First-principles data

With DFT (r2SCAN), we obtain for tetragonal tricopper silicide (#139) (ISPIN = 1) a crystallographic density D$_x$ of 7.82 g/cm3, a cohesive energy (E$_{coh}$) of 4.13 eV per atom and a D(E$_F$) of 0.289 per eV per atom.
With DFT (r2SCAN), we obtain for YRhZnSi (I4/mmm) a crystallographic density D$_x$ of 6.41 g/cm3, an energy relative to competing phases of 175 meV/atom, a cohesive energy (E$_{coh}$) of 4.67 eV per atom and a D(E$_F$) of 0.43 per eV per atom.